2H-molybdenum disulfide, Cl-Ti pair (Cl_{S}–Ti_{Mo}), 2H polytype, at the measured lattice, charge -1, atom: Cl with 1 Ti at 2.47 Å, 2 Mo at 2.47 Å and 2 S at 3.12 to 3.18 Å, part of the defect / HSE06 ΔSCF on r2SCAN geometries (remark: such values missed their lab check, which had only other elements) / ΔEB(Cl 2p) relative to Cl_S (q = +1): -1.17 eV
monoclinic zirconia (P2_1/c), Cl-Sc pair (Cl_{O}–Sc_{Zr}), charge 0, on the O site with 3 Zr at 2.05 to 2.16 Å, atom: Cl with 1 Sc at 2.39 Å, 4 Zr at 2.43 to 3.30 Å and 8 O at 2.67 to 3.00 Å, part of the defect / HSE06 ΔSCF on r2SCAN geometries (remark: such values missed their lab check, which had only other elements) / ΔEB(Cl 2p) relative to Cl_O (q = +1): -0.36 eV
4H-silicon carbide, Be-Cl pair (Be_{Si}–Cl_{C}), 4H polytype, charge -1, on the Si site with 4 C at 1.88 to 1.89 Å and the C site with 4 Si at 1.88 to 1.90 Å, atom: Cl with 3 Si at 2.20 to 2.64 Å and 1 Be at 2.22 Å, part of the defect / r2SCAN ΔSCF (remark: such values missed their lab check, which had only other elements) / ΔEB(Cl 2p) relative to Cl_C (q = +3): -2.30 eV / initial-state contribution to the Cl 2p core-level shift relative to substitutional Cl on the C site in charge state +3: -2.44 eV / Cl 2p XPS shift due to final-state effects (referenced to chlorine substituting for carbon in the +3 charge state): 0.14 eV